Simulation summary

| Crystal | Method | Remark | Result |
|---|---|---|---|
| Tl(0001)–Ti-terminated Ti$_5$Si$_3$(10$\bar{1}$1) (Mn5Si3 type) interface | r2SCAN+rVV10 | - | work of interfacial separation per unit area 1.79 J/m²; W$_{adh}$ (upper limit 2 × metal surface energy) 0.94 J/m²; contact angle (CA) 0 deg; interface spacing 1.81 Å |
| Pnnm CrB4(101) on Fm-3m Co2FeAl(100) | r2SCAN+rVV10 | - | interface separation energy 4.73 J/m²; minimum atom–atom distance between film and substrate 1.97 Å; contact potential difference (CPD) 1.07 eV |
| GaAs$_{0.0625}$P$_{0.75}$Sb$_{0.1875}$/Ge heterostructure on Ge(110) | HSE06 + SOC | this method failed a lab check: barrier for electrons | CBM of Ge relative to GaAs$_{0.0625}$P$_{0.75}$Sb$_{0.1875}$ -0.253 eV |
| NbGe$_2$/α-Ga$_2$O$_3$(0001) Schottky contact | r2SCAN with HSE06 band edges | this method failed its lab check | electron Schottky barrier 1.06 eV; hole Schottky barrier 3.56 eV |